DFT results

- HfSiO4 on Si(001), mean line of the regular Si atoms inside the amorphous HfSiO4 in a stack: PBEsol on HSE06 geometries (remark: one small model of the interface; the frozen core made Si's shifts 12% too large in test molecules) standard deviation over atoms of the initial-state Si 2p shift 0.26 eV